Simulation summary

Pd2PtGe (space group Fmmm)
functional: r2SCAN meta-GGA
Ge 4p electron count per atom (filled states): 2.5
occupied Ge 4p band center relative to the Fermi level: -4.89 eV

Ti3Co2Pt (space group P4/mmm, tetragonal)
functional: r2SCAN meta-GGA
Ti 3d electron count per atom (filled states): 2.9
occupied Ti 3d band center relative to the Fermi level: -2.35 eV
Co 3d electron count per atom (filled states): 7.7
occupied Co 3d band center relative to the Fermi level: -2.70 eV
Pt 5d electron count per atom (filled states): 8.9
occupied Pt 5d band center relative to the Fermi level: -4.55 eV

PbAm2O2 (space group I4/mmm, tetragonal)
functional: r2SCAN meta-GGA
Pb 6s electron count per atom (filled states): 1.5
occupied Pb 6s band center relative to the Fermi level: -8.18 eV
Pb 6p electron count per atom (filled states): 2.5
occupied Pb 6p band center relative to the Fermi level: -1.19 eV
Am 6d electron count per atom (filled states): 1.5
occupied Am 6d band center relative to the Fermi level: -3.93 eV

Co2O(AsO4) (space group Pnnm)
functional: r2SCAN+U
O 2p electron count per atom (filled states): 5.0
centre of gravity of the occupied O 2p states with respect to the top of the valence band: -4.02 eV